{"formula": "Mn", "sg": "Fm-3m", "experiment": "Mn (α, complex cubic, I-43m): shear modulus 77.6 GPa, Young's modulus 200 GPa", "xc": "LDA", "remark": "doubtful", "density of states N(E) averaged over approximately EF ± 0.4 eV [states/eV per atom]": 1.416, "GH [GPa]": 145.4, "Hill Young's modulus EH [GPa]": 380.8, "elastic stiffness constant C11 [GPa]": 459.8, "elastic stiffness constant C12 [GPa]": 268.7, "elastic stiffness constant C44 [GPa]": 192.7}
{"formula": "MgCu2-type V₂Zr", "case": "neutral zirconium-on-vanadium antisite defect (Zr_V), 24-atom cell", "xc": "PBEsol", "density of states N(E) averaged over approximately EF ± 0.4 eV [states/eV per atom]": 1.670}
{"formula": "Co₂VZrSi₂", "sg": "Pmn2₁", "xc": "PBE", "density of states N(E) averaged over approximately EF ± 0.4 eV [states/eV per atom]": 0.820}
{"formula": "TiNbCN", "sg": "R3m", "case": "Mn substituting for Ti, 1 in 7", "xc": "r2SCAN", "density of states N(E) averaged over approximately EF ± 0.4 eV [states/eV per atom]": 0.354, "spin polarisation near the Fermi level [%]": 8.17, "total spin moment ms of the cell [Bohr magnetons]": 2.82, "maximum local spin moment [Bohr magnetons]": 2.569}
{"formula": "MoTiSSe₃", "sg": "P3m1", "xc": "LDA", "density of states N(E) averaged over approximately EF ± 0.4 eV [states/eV per atom]": 0.285}
{"formula": "WGeSi", "sg": "Amm2", "case": "neutral silicon-on-germanium antisite defect (SiGe) (next to 2 Ge, 3 Si and 5 W), 24-atom cell", "xc": "r2SCAN+SOC", "density of states N(E) averaged over approximately EF ± 0.4 eV [states/eV per atom]": 0.162}
{"formula": "C49 hafnium disilicide", "sg": "Cmcm", "case": "neutral hafnium-on-silicon antisite defect (HfSi) (next to 6 Hf and 2 Si), 30-atom cell", "xc": "optB86b-vdW", "density of states N(E) averaged over approximately EF ± 0.4 eV [states/eV per atom]": 0.273}
{"formula": "Ti₂TaSe₆", "case": "atomically thin sheet", "xc": "LDA", "density of states N(E) averaged over approximately EF ± 0.4 eV [states/eV per atom]": 0.489}
{"formula": "In₂Ga₂P₃Bi", "sg": "Cm", "xc": "r2SCAN", "density of states N(E) averaged over approximately EF ± 0.4 eV [states/eV per atom]": 0.075}
{"formula": "WTl₂Cl₆", "sg": "Fm3̄m", "case": "neutral vacant tungsten site (VW), 36-atom cell", "xc": "r2SCAN+SOC", "remark": "doubtful", "density of states N(E) averaged over approximately EF ± 0.4 eV [states/eV per atom]": 0.294}
{"formula": "GeSn₃", "sg": "P2/m", "xc": "r2SCAN", "density of states N(E) averaged over approximately EF ± 0.4 eV [states/eV per atom]": 0.082}
{"formula": "Se3S5", "sg": "I4/mmm", "xc": "PBE", "density of states N(E) averaged over approximately EF ± 0.4 eV [states/eV per atom]": 0.526}
{"formula": "Fe₄CuCoO₈", "sg": "F4̄3m", "xc": "PBE+U", "density of states N(E) averaged over approximately EF ± 0.4 eV [states/eV per atom]": 0.269, "spin polarisation near the Fermi level [%]": 99.22, "maximum local spin moment [Bohr magnetons]": 4.150}
{"formula": "CdGeP2", "sg": "R3m", "case": "Al substituting for Ge, 1 in 7", "xc": "LDA", "density of states N(E) averaged over approximately EF ± 0.4 eV [states/eV per atom]": 0.247}
{"formula": "TaZrC₂", "sg": "P4/mmm", "case": "neutral zirconium-on-tantalum antisite defect (ZrTa), 32-atom cell", "xc": "LDA", "density of states N(E) averaged over approximately EF ± 0.4 eV [states/eV per atom]": 0.258}
{"formula": "Ru2Cu3Al5", "sg": "C2/m", "case": "Ge substituting for Al (next to 6 Al, 4 Cu and 4 Ru), 20% Ge", "xc": "PBE", "density of states N(E) averaged over approximately EF ± 0.4 eV [states/eV per atom]": 0.294}